[rev-vdW-DF2//r²SCAN+rVV10] a-Al2O3 with a surface OH coverage of 7.2 per nm², reaction MoF6 → MoF5* + F* at a full inhibitor layer of ethanol (bound by EtOH + OH* → C2H5O* + H2O; 5.4 per nm²), less one molecule per cell,, 1.11 nm² cell (remark: not checked against measurements; one patch of a glass that a learned potential made; the inhibitors move aside, over an unknown barrier; the slab has a lower form): shift of the transition-state energy by the inhibitor (inhibited less uninhibited surface, each at its best site) = 1.23 eV